According to r²SCAN molecular dynamics, one impact of a neutral 25 eV Xe atom on p(2×2)-reconstructed Si(100) (initially bare, buckled dimers) after an uptake of 13.5 F atoms nm⁻² (θ = 0° from the surface normal, impact parameter b = 0.72 Å (F, height 1.0 Å) and 1.81 Å (Si, depth 0.2 Å), T_slab = 0 K, depth = 0 at the topmost host atom, negative above) (remark: the total energy wasn't well conserved; one trajectory, not a mean) has an E_kin of the slab at 1.3 fs of 0.00 eV, an E_kin of the slab at 11.6 fs of 0.00 eV, an E_kin of the slab at 22.4 fs of 0.05 eV, an E_kin of the slab at 33.6 fs of 1.29 eV, an E_kin of the slab at 38.6 fs of 3.12 eV and an E_kin of the slab at 47.7 fs of 7.73 eV.